{"compound": "Sn₁₁PdBa₄O₁₆", "space_group": "Pm, #6", "method": "r2SCAN meta-GGA", "cell volume per atom [Å³ per atom]": 19}
{"compound": "Cu7In8SnTe16", "space_group": "I-4", "system": "(101) surface", "method": "r2SCAN meta-GGA", "surface energy σ [J/m²]": 0.2}
{"compound": "(041)-oriented Hg₂Ir₂B surface", "space_group": "Cmcm, #63", "method": "r2SCAN meta-GGA", "remark": "perhaps lowered by a distortion", "surface energy σ [J/m²]": 0.7}
{"compound": "(111)-oriented CuAg₂SbTe₄ surface", "space_group": "I4̄2m, #121", "method": "r²SCAN+rVV10", "surface energy σ [J/m²]": 0.4}
{"compound": "(211)-oriented FeScB₄ surface", "space_group": "Pbam, #55", "system": "spin-paired calculation", "method": "r2SCAN meta-GGA", "work function [eV]": 4.5}
{"compound": "V₃RuIn₁₂O₂₈", "space_group": "Cm, #8", "method": "r2SCAN meta-GGA", "bulk elastic modulus [GPa]": 163}
{"compound": "NbInS₂", "space_group": "P6̄m2, #187", "method": "r²SCAN+rVV10, with faces that a learned potential relaxed and DFT didn't", "energy of formation of a 5 nm nanocrystal based on surface slabs optimised with an ML potential instead of DFT [eV per atom]": -0.913}
{"compound": "InYS₂", "space_group": "R3̄m, #166", "method": "r²SCAN+rVV10", "modulus of elasticity in shear [GPa]": 27, "modulus of elasticity [GPa]": 69}
{"compound": "OsHf", "space_group": "Pm3̄m, #221", "method": "r2SCAN meta-GGA", "modulus of elasticity in shear [GPa]": 131, "modulus of elasticity [GPa]": 331}
{"compound": "chalcopyrite BeSiAs₂", "method": "r2SCAN meta-GGA", "E_form [eV per atom]": -0.3}
{"compound": "RuMg₃Sc₂", "space_group": "P4/mmm, #123", "method": "r2SCAN meta-GGA", "cell volume per atom [Å³ per atom]": 21}
{"compound": "(100)-oriented Ga₂Ca₃N₄ surface", "space_group": "C2/c, #15", "method": "r2SCAN meta-GGA", "surface energy σ [J/m²]": 1.1}
{"compound": "(100)-oriented Pd₃NaB surface", "space_group": "Pm3̄m, #221", "method": "r2SCAN meta-GGA", "remark": "on the NaPd side of (100), nearest to Pd", "E_a(H₂S* dissociation, r2SCAN) [eV]": 0.15, "DFT-r2SCAN transition-state energy for bond cleavage in H₂S [eV]": -0.492}
{"compound": "CrZn₁₁Cd₄Se₁₆", "space_group": "I222, #23", "method": "r2SCAN meta-GGA", "remark": "the magnetic order is undecided", "maximum on-site magnetic moment [μ_B]": 3.45, "saturation magnetic polarisation J_s [T]": 0.06, "energy of the lowest non-ferromagnetic order relative to the ferromagnetic state [meV per magnetic atom]": -1}
{"compound": "antiperovskite Ca3SnO", "space_group": "Pm-3m", "system": "face: (1 0 0)", "method": "r²SCAN+rVV10", "surface energy of the most stable (100) termination [J/m²]": 1.13}
{"compound": "Al₄AuSrGe₂", "space_group": "R3̄m, #166", "method": "r2SCAN meta-GGA", "energy cost of the most favourable interchange of two atoms of different species [eV]": 1.89}
{"compound": "Ba4As3", "space_group": "I-43d", "method": "r2SCAN meta-GGA", "cell volume per atom [Å³ per atom]": 36}
{"compound": "Hf₃Ba₄O₁₀", "space_group": "I4/mmm, #139", "method": "HSE06 hybrid DFT", "calculated direct gap E_g^dir [eV]": 5.29, "calculated band gap including spin-orbit coupling [eV]": 5.16, "D_calc [g/cm^3]": 7.88, "energy relative to competing phases [meV atom⁻¹]": 0}
{"compound": "CsNa3Li12Ge4O16", "space_group": "I4/m", "method": "r2SCAN meta-GGA", "D_calc [g/cm^3]": 3.44, "energy relative to competing phases [meV atom⁻¹]": 1, "atomisation energy per atom [eV per atom]": 4.41}
{"compound": "Ni4Al3Si", "space_group": "Im-3m", "system": "(110) surface, slab: large", "method": "r2SCAN meta-GGA", "E_ads(Cl) from r2SCAN [eV]": -1.029}
{"compound": "CaNi5", "space_group": "P6/mmm", "system": "(11-20) surface, no spin", "method": "r2SCAN meta-GGA", "surface energy σ [J/m²]": 1.9}
{"compound": "(210)-oriented sigma-phase AlNb₂ surface", "method": "r2SCAN meta-GGA", "surface energy σ [J/m²]": 2.4}
{"compound": "(101)-oriented fct iron platinum surface", "system": "slab: large", "method": "r2SCAN meta-GGA", "E_ads(O) from r2SCAN [eV]": -0.213}
{"compound": "ScHO", "space_group": "R3̄m, #166", "method": "DD-r²SCANH", "calculated energy gap [eV]": 3.8}